r²SCAN+rVV10 run on bare amorphous InGaZnO4, band of the antisymmetric C-H stretch of CH3 bonded to Al (4 modes per cell) at the reacting site before the step AlMe2* → AlMe* + Me* (earlier: AlMe3 monomer dissociates at its bond to Me), 1.2 nm² cell (remark: such values missed their lab check in r2SCAN+rVV10; one small patch, and a learned potential made the glass) finished: intensity-weighted harmonic frequency ΣI_iω_i/ΣI_i = 3061 cm-1, anharmonic wavenumber estimated from a Morse potential = 2931 cm-1, harmonic frequency with H replaced by D = 2261 cm-1